First-principles data

formula  space group  case  theory  remark  result
TiRuCoGe(1 1 0) surface  F-43m, #216  slab thickness = 8.4 Å  HSE06  -  net spin moment 0.25 Bohr magnetons per atom
antiperovskite Cr$_3$PtN  -  substitutional sulfur impurity at the nitrogen site ($\mathrm{S_{N}}$), 1-in-8 replacement  PBEsol  doubtful  density of states within about 0.4 eV of the Fermi energy 1.071 states/eV per atom; spin polarisation in the vicinity of the Fermi level -1.26 %; largest on-site spin moment 0.967 Bohr magnetons
CaHf$_3$N$_4$  P6$_3$/mmc, #194  substitutional cadmium impurity at the calcium site ($\mathrm{Cd_{Ca}}$), 1-in-6 replacement  r2SCAN  -  cell parameter a 3.228 angstrom; c-axis lattice parameter 21.70 angstrom; mean dopant–neighbour distance over the 6 closest atoms 2.490 angstrom; atomic volume change ΔΩ/Ω$_0$ -0.029 %
H-phase Ti$_2$AlC  -  substitutional nitrogen impurity at the carbon site ($\mathrm{N_{C}}$), 1-in-8 replacement  HSE06  -  density of states within about 0.4 eV of the Fermi energy 0.273 states/eV per atom
InGa3S4  R3m  Zn substituting for Ga (site 1 of 3), 1 in 12  PBEsol+D3  doubtful: it includes the strain energy of another functional's geometry  substitution energy E$_{sub}$ 0.86 eV
LiLuSTe  P3m1, #156  substitutional iodine impurity at the tellurium site ($\mathrm{I_{Te}}$), 1-in-9 replacement  vdW-DF-cx  doubtful  net spin magnetisation per cell 0.223 Bohr magnetons; largest on-site spin moment 0.019 Bohr magnetons
Ti$_2$NAs(11-20) surface  R3m, #160  slab thickness = 4.7 Å  r2SCAN  -  surface energy per unit area 1.76 J m⁻²
W$_2$Mo$_2$STe$_7$  P3m1, #156  neutral tellurium monovacancy ($\mathrm{V_{Te}}$) (site 6 of 7), 36-atom host supercell  HSE06  -  calculated widest band gap in the vicinity of the Fermi level 0.327 eV; calculated HOMO-LUMO energy gap ΔE$_{HL}$ 0.327 eV; net spin magnetisation per cell 2 Bohr magnetons; largest on-site spin moment 0.703 Bohr magnetons
FePtPd$_3$Ni$_3$  P-4m2, #115  substitutional aluminum impurity at the nickel site ($\mathrm{Al_{Ni}}$) (next to 4 Ni, 4 Pd and 4 Pt), 1-in-12 replacement  PBEsol  -  density of states within about 0.4 eV of the Fermi energy 1.162 states/eV per atom; spin polarisation in the vicinity of the Fermi level -43.38 %; net spin magnetisation per cell 23.27 Bohr magnetons; largest on-site spin moment 3.138 Bohr magnetons
In4GaAsSb4  Imm2  (100) surface, 9.0 Å film  r2SCAN+D4  -  surface energy per unit area 0.55 J m⁻²
GaAlSe3  C2/m  sheet, 2 layers  HSEsol  -  calculated minimum direct band gap 2.456 eV
Ti$_4$CrGe$_3$(1 0 1) surface  I4/mcm, #140  slab thickness = 11.0 Å  PET-OMat-S (machine-learned potential)  -  surface energy per unit area 1.76 J m⁻²
Al5As3Se3  Pm  -  HSE06  -  calculated widest band gap in the vicinity of the Fermi level 2.111 eV; calculated HOMO-LUMO energy gap ΔE$_{HL}$ 2.111 eV
Fe$_2$Pt  Pnma, #62  -  PBEsol  -  density of states within about 0.4 eV of the Fermi energy 1.031 states/eV per atom; spin polarisation in the vicinity of the Fermi level -29.96 %; largest on-site spin moment 2.742 Bohr magnetons
Ba$_2$H$_3$I(11-20) surface  P-3m1, #164  slab thickness = 11.1 Å  LDA  -  ionization energy 3.63 eV
CdHg$_2$Te$_3$  I-4m2, #119  -  HSE06  doubtful: it includes the strain energy of another functional's geometry  ΔE$_f$ -0.38 eV per atom
PdNiP  P4/nmm  (100) surface, 3.6 Å film  r2SCAN  -  density of states within about 0.2 eV of the Fermi energy 0.586 states/eV per atom
SrMgIn$_2$Al  I-4m2, #119  substitutional tin impurity at the magnesium site ($\mathrm{Sn_{Mg}}$), 1-in-5 replacement  TM  -  density of states within about 0.4 eV of the Fermi energy 0.321 states/eV per atom
Ba$_2$SnTeS$_6$  Pmn2$_1$, #31  -  PBEsol  -  ΔE$_f$ -1.02 eV per atom
PbCd$_3$S$_4$  Cm, #8  -  PBEsol  -  ΔE$_f$ -0.54 eV per atom
ZrNiInSe3  Cmcm  -  r2SCAN  -  cell parameter a 3.715 angstrom; lattice parameter b 14.40 angstrom; c-axis lattice parameter 10.00 angstrom
BaSr$_2$AlO$_4$F  I4/mcm, #140  substitutional germanium impurity at the aluminum site ($\mathrm{Ge_{Al}}$), 1-in-4 replacement  LDA  doubtful: the moment doesn't fit the electron count, so bands are partly filled on this k-mesh  net spin magnetisation per cell 0.891 Bohr magnetons; largest on-site spin moment 0.173 Bohr magnetons
SnB$_2$TiO$_6$  R-3, #148  substitutional hafnium impurity at the titanium site ($\mathrm{Hf_{Ti}}$), 1-in-4 replacement  PBEsol  -  substitution energy E$_{sub}$ -1.15 eV
Ba$_2$SrB$_2$O$_6$  C2/m, #12  neutral boron monovacancy ($\mathrm{V_{B}}$), 33-atom host supercell  HSE06  -  calculated HOMO-LUMO energy gap ΔE$_{HL}$ 2.324 eV; net spin magnetisation per cell 3 Bohr magnetons; largest on-site spin moment 0.938 Bohr magnetons